## non-crystalline HfO₂ with an areal fluorine density of 6.7 atoms nm⁻², reaction Ru(tmm)(CO)3 → Ru(tmm)(CO)2* + CO (Ru(tmm)(CO)3 = tricarbonyl(trimethylenemethane)ruthenium) at a full inhibitor layer of aniline (bound by aniline → aniline*; 3.3 per nm²), less one molecule per cell,, 1.19 nm² cell, gas at 10 Pa
transition-state theory on r2SCAN+rVV10 results
remark: not checked against measurements; one patch of a glass that a learned potential made; the slab has a lower form; with estimated vibrations
base-10 logarithm of the per-site net rate in s⁻¹ at 150 °C, assuming no competing reactions: -16.4
base-10 logarithm of the per-site net rate in s⁻¹ at 250 °C, assuming no competing reactions: -13.4
base-10 logarithm of the per-site net rate in s⁻¹ at 350 °C, assuming no competing reactions: -11.4